Computed values

Within r²SCAN+rVV10, the Re(0001)/HfN(001) interface is found to have a work of separation of 3.53 J m-2, an effective work of adhesion min(W$_{sep}$, 2γ_metal) of 3.53 J m-2, an equilibrium contact angle of 84.1 degrees and an equilibrium interface separation d$_{eq}$ of 2.39 Å.
a cubic AlP(110)/cubic LaAlO$_{3}$(110) stack was studied in r²SCAN+rVV10 with HSE06 band edges, where its valence-band edge of AlP above that of LaAlO$_{3}$ equals 3.23 eV and its conduction-band edge of AlP above that of LaAlO$_{3}$ equals 0.629 eV.
an orthorhombic perovskite SrRuO$_{3}$(100) contact on cubic LaAlO$_{3}$(110) was studied in r²SCAN+rVV10 with HSE06 band edges (remark: this method failed a lab check: a barrier's change between two metals on one substrate), where its Schottky barrier Φ$_{n}$ equals 2.44 eV and its Schottky barrier Φ$_{p}$ equals 2.43 eV.
Within r²SCAN+rVV10 with HSE06 band edges, a cubic Na$_{2}$S(111)/trigonal CaI$_{2}$(0001) stack is found to have a valence-band edge of Na$_{2}$S above that of CaI$_{2}$ of 2.29 eV and a conduction-band edge of Na$_{2}$S above that of CaI$_{2}$ of 1.59 eV.
PdGe on an InAs(110) substrate was studied in r²SCAN, where its interfacial energy γ equals 0.671 J m-2.
Within r²SCAN+rVV10, hexagonal Re(0001) on fcc Cu(111) is found to have a work of separation of 3.97 J m-2, a smallest cross-interface atomic separation of 2.48 Å and a ΔΦ (Re relative to Cu) of -0.0530 eV.
Within r²SCAN+rVV10 with HSE06 band edges, a full-Heusler Co$_{2}$FeAl(110) contact on tetragonal SnO$_{2}$(100) (remark: this method failed a lab check: a barrier's change between two metals on one substrate) is found to have a Schottky barrier Φ$_{n}$ of -0.354 eV and a Schottky barrier Φ$_{p}$ of 3.21 eV.
Pnma SrHfO3(001) on F-43m AlAs(110) was studied in r²SCAN+rVV10 with HSE06 band edges, where its valence-band edge of SrHfO$_{3}$ above that of AlAs equals -3.21 eV and its conduction-band edge of SrHfO$_{3}$ above that of AlAs equals 0.557 eV.
Within r²SCAN, Ba$_{3}$Pt/a-Al$_{2}$O$_{3}$ (remark: a learned potential made the glass; this method failed a lab check: effective work function on HfO₂) is found to have an effective work function of 3.25 eV.
Y$_{3}$Pt/a-HfSiO$_{4}$ was studied in r²SCAN (remark: a learned potential made the glass; this method failed a lab check: effective work function on HfO₂), where its effective work function equals 3.72 eV.
Within r²SCAN+rVV10, rutile-type IrO$_{2}$(100) on body-centered cubic Mo(110), fit 2 is found to have a work of separation of 5.10 J m-2, a smallest cross-interface atomic separation of 2.03 Å and a ΔΦ (IrO$_{2}$ relative to Mo) of 1.47 eV.
Within HSE06+SOC, InAs/InAs0.625P0.375 on InP(001) is found to have a conduction-band edge of InAs$_{0.625}$P$_{0.375}$ above that of InAs of 0.181 eV, a valence-band edge of InAs above that of InAs$_{0.625}$P$_{0.375}$ of 0.197 eV, a computed E$_{g}$(InAs) of 0.319 eV and a computed E$_{g}$(InAs$_{0.625}$P$_{0.375}$) of 0.697 eV.